DFT results

At the WC level, dipotassium diselenide (KSe) (space group Cmce, #64) shows a computed min. direct gap of 1.562 eV.
According to r2SCAN meta-GGA, As1 In4 P1 Sb2 (space group Pmm2, #25) ((001)-plane biaxial strain: -0.5%) (remark: doubtful: the gap is so narrow that the bands may be crossed or inverted) has a computed min. direct gap of 0.042 eV.
According to DD-RSH-CAM, Bi1 F6 K2 Rb1 (space group R3, #146) (+3% equibiaxial strain in (11-20), other strain components zero) has a computed min. direct gap of 9.480 eV.
According to HSE06 hybrid DFT, Ba1 Sn2 Te4 Tl2 (space group C2/m, #12) has a computed min. direct gap of 1.161 eV.
According to MVS, Al4 Ge3 P4 Si1 (space group Cm, #8) ((001)-plane biaxial strain: +2%) has a computed min. direct gap of 1.016 eV.
According to AM05, C2 Cs2 Mg1 O6 (space group R-3m, #166) has a computed min. direct gap of 3.337 eV.
According to DFT-LDA, tetragonal zircon bismuth orthovanadate ((001)-plane biaxial strain: -0.8%) has a computed min. direct gap of 2.373 eV.
At the N12-SX level, As4 O1 S3 (space group P1, #1) ((001)-plane biaxial strain: +3%) shows a computed min. direct gap of 1.120 eV.
At the HSE06 hybrid DFT level, As2 B2 Ga1 N1 (space group P3m1, #156) shows a computed min. direct gap of 0.866 eV.
According to RS-DDH, K1 Na2 P1 (space group Pmmn, #59) ((001)-plane biaxial strain: +0.75%) has a computed min. direct gap of 1.094 eV.
At the GAM level, Cd2 Hg1 S4 Zn1 (space group P-4m2, #115) shows a computed min. direct gap of 0.983 eV.
At the DFT-LDA level, Cd1 Cu2 Ge1 S1 Se3 (space group Cm, #8) (at 4 gigapascals) (remark: doubtful: the gap is so narrow that the bands may be crossed or inverted) shows a computed min. direct gap of 0.102 eV.
According to HSEsol, rhombohedral antimony tritelluride (space group R-3m, #166) (strained +1.2% in shear between [11-20] and [0001]) has a computed min. direct gap of 0.379 eV.
According to mBEEF, H2 Hf1 Se1 (space group R3m, #160) has a computed min. direct gap of 0.938 eV.
At the r2SCAN meta-GGA level, Mg2 Se1 Te3 Zn2 (space group P-4m2, #115) (strained +1.5% in shear between [100] and [001]) shows a computed min. direct gap of 2.174 eV.
At the rev-vdW-DF2 level, CsNa2BN2 (space group I4/mmm) shows a computed min. direct gap of 2.679 eV.
At the HSE06+D3(BJ) level, Bi1 I2 O2 Y1 (space group P4mm, #99) (+3% equibiaxial strain in (001), other strain components zero) shows a computed min. direct gap of 2.885 eV, an E_strained − E_unstrained of 20.23 meV/atom and an average in-plane normal stress (+ tensile, − compressive) of 4.414 GPa.
At the HSE12 level, CdGaAlSSe3 (space group P1) (-2% biaxial strain in the (001) plane) shows a computed min. direct gap of 3.357 eV, an E_strained − E_unstrained of 3.020 meV/atom and an average in-plane normal stress (+ tensile, − compressive) of -0.986 GPa.
According to HSE06 hybrid DFT, Br5 Cs2 I1 Ti1 (space group I4mm, #107) has a computed min. direct gap of 2.399 eV and a directional harmonic mean hole mass ⟨1/mh*⟩⁻¹ of 1.001 m_0.
According to HSE06 hybrid DFT, monoclinic AgCNS has a computed min. direct gap of 3.922 eV.
At the M06-SX level, MgHg3Te4 (space group P-43m) shows a computed min. direct gap of 0.876 eV.
According to HSE06 hybrid DFT, CsRb2LaI6 (space group R3) has a computed min. direct gap of 4.803 eV.
At the DD-r²SCANH level, Ba1 Cd1 Cl2 O2 Pb1 (space group Cm, #8) (using the SrPbCdO2Cl2 cell parameters) shows a computed min. direct gap of 4.887 eV.
According to evGW@r²SCAN, Br3 Cs1 K2 (space group Immm, #71) (at 2 gigapascals) has a computed min. direct gap of 7.959 eV.